DFT results

Compound & Symmetry & Case & Functional & Remark & Result \\
\hline
α-quartz SiO2 & - & nitrogen–fluorine defect pair (N_O–F_i), charge -1, C1 symmetry, local vibrational mode: the only one, an asymmetric Si-N-Si stretch, in a phonon gap & r2SCAN & its lab check passed, but had no case like this & isotopic shift in harmonic frequency on replacing the defect's ¹⁴N with ¹⁵N -20.9 cm-1 \\
2×1-reconstructed Si(001), otherwise H-terminated & - & reaction Si3H8(g) → Si2H5* + SiH3* (dissociative adsorption) at the two atoms of one dimer (bare Ge and bare Ge), 2.36 nm² cell & rev-vdW-DF2//r2SCAN+rVV10 & r2SCAN+rVV10 missed its lab check on barriers & activation energy from the adsorbed state 0.42 eV; TS energy vs. separated reactants -0.14 eV; reverse barrier height E_b,rev 1.90 eV; max(E_j − E_i) over all states i and later states j of the reaction path 0.42 eV \\
amorphous Al2O3 with 7.2 OH per nm² & - & reaction O-H* + Si(nPr)Cl3 → O-Si(nPr)Cl2* + HCl (Si(nPr)Cl3 = trichloro(propyl)silane), 1.11 nm² cell & rev-vdW-DF2//r2SCAN+rVV10 & r2SCAN+rVV10 missed its lab check on barriers; one patch of a glass that a learned potential made; other bonds change too; the slab has a lower form & apparent activation energy relative to the separated reactants -0.57 eV \\
(0001) face of AlN with NH2 on three quarters of the surface aluminum atoms and NH3 on the remainder, after MoO2Cl2 converts one N-H* site to N-MoO2Cl* with loss of HCl & - & reaction MoO2Cl* + H2 → MoHOCl(OH)*, 1.00 nm² cell & r2SCAN+rVV10 & the polar slab has an unscreened field; the precursor's own reaction is doubtful; the reference surface relaxed to a lower form & Bader charge on the reacting Mo atom in the transition state 2.39 e; Bader charge on the reacting O atom in the transition state -1.07 e \\
Ti-substituted ZrO2 with the tetragonal P42/nmc structure and an Ti cation fraction of 12.5% & - & stress-free, one quasi-random Zr28Ti4O64 cell & LDA & the same calculation in r2SCAN+rVV10 missed its lab check & relative energy with respect to the ferroelectric Pca2_1 phase 7.9 meV per formula unit \\
Ir & No. 225 & under a constant hydrostatic tension of 2 GPa, in tension along [111], other stresses relaxed, stress and strain counted from the hydrostatic state & r2SCAN & past the first instability in r2SCAN & lateral strain ε_lat parallel to [1-10] at 22.5% axial extension -3.1 % \\
ZnO (P63mc) with Si on 2.08% of the Zn sites (8.8×10²⁰ cm⁻³) & - & periodic array of neutral dopants, at the undoped r2SCAN lattice, no spin-orbit coupling & r2SCAN & not checked against measurements & height of the Fermi level above the conduction band bottom 1.459 eV \\
wurtzite Al0.67Sc0.33N with Zn on 12.5% of the cation sites and compensating vacancies on 4.17% of the N sites & - & stress-free, one quasi-random Al26Sc16Zn6N46 cell, single domain & HSE06 & not checked against measurements & piezoelectric constant e33 2.49 C/m2; piezoelectric constant e31 -0.57 C/m2; piezoelectric constant e15 -0.24 C/m2; e31,eff of a substrate-clamped thin film -2.21 C/m2 \\